Computed values

Ru: the Ru(0001) surface with 3 C and 1 O added, structure b471b3 by PBEsol -> energy from the start -0.15 eV
CdPb2TeO6 (R-3, rhombohedral) by r²SCAN+rVV10 -> hole mass in the heaviest direction 1.61 mₑ, holes' distance to the next band at their edge 0.27 eV, electrons' least distance to the next band, among the states near their edge 3.07 eV, holes' least distance to the next band, among the states near their edge 0.00 eV